Calculated properties

| compound | space group | case | method | remark | result |
|---|---|---|---|---|---|
| AlB2-type scandium diboride | - | point defect Ga_Sc, 25% Ga | r2SCAN | - | DOS near E_F (about ±0.4 eV) 0.289 states/eV per atom |
| Au2 Pt7 Sr3 | C2/m, #12 | - | HSE06 | - | DOS near E_F (about ±0.4 eV) 0.410 states/eV per atom |
| Co11 Cu3 | P6̄m2, #187 | - | HSE06 | - | DOS near E_F (about ±0.4 eV) 0.333 states/eV per atom; spin polarization P close to the Fermi level -38.92 %; max. atomic spin moment m_s 2.078 Bohr magnetons |
| Ag7 Rh1 | Fm3̄m, #225 | point defect Zn_Ag (next to 12 Ag), 14.3% Zn | PBEsol | - | DOS near E_F (about ±0.4 eV) 0.408 states/eV per atom |
| B6 Mo1 V2 | P6/mmm, #191 | point defect W_V, 1 in 6 | HSEsol | - | DOS near E_F (about ±0.4 eV) 0.312 states/eV per atom |
| Al₄Mo | Cm | Bi atom occupying an Al lattice site (site 1 of 7), doped with 8.33% bismuth | optPBE-vdW | - | DOS near E_F (about ±0.4 eV) 0.318 states/eV per atom |
| Bi1 La1 O6 Ru2 | R3, #146 | - | HISS | doubtful: the average over energy may be far from the value at the Fermi level itself, and can even change the other way | DOS near E_F (about ±0.4 eV) 0.279 states/eV per atom |
| Ba1 Pd1 Sr2 | Cmcm, #63 | point defect Ca_Sr, 1 in 12 | r2SCAN+SOC | - | DOS near E_F (about ±0.4 eV) 0.772 states/eV per atom |
| MnPt7Ge2Bi2 | I4/mmm | - | BEEF-vdW | - | DOS near E_F (about ±0.4 eV) 0.531 states/eV per atom; spin polarization P close to the Fermi level 8.00 %; max. atomic spin moment m_s 3.733 Bohr magnetons |
| Ba3 O6 Ti2 | I4/mmm, #139 | - | GAM | - | DOS near E_F (about ±0.4 eV) 0.450 states/eV per atom |
| As1 Te1 Y1 | P4/nmm, #129 | neutral point defect As_Te, 48-atom cell | HISS | doubtful: the cells may differ in a second way, such as a distortion that only some of them made, so their differences needn't come from the stated change | DOS near E_F (about ±0.4 eV) 0.185 states/eV per atom |
| 6R-tantalum disulphide | R3m, #160 | point defect Ca_Ta (site 2 of 2), 1 in 8 | rVV10 | - | DOS near E_F (about ±0.4 eV) 0.418 states/eV per atom |